Calculated properties

Calculations on the gas-phase reaction Co(acac)2 → Co(acac)(CH3) + CH3C(O)CHCO (acac: acetylacetonate) with RPBE//PBE0-D3(BJ) (remark: not checked against measurements) yield a reaction enthalpy at 298 K of 224.8 kJ/mol. Calculations on the gas-phase reaction Ru(EtCp)2 → Ru(cyclo[C(CH2)CHCHCHCH])(EtCp) + CH3 with ωB97M(2)//PBE0-D3(BJ) (remark: not checked against measurements) yield a reaction enthalpy at 298 K of 344.7 kJ/mol.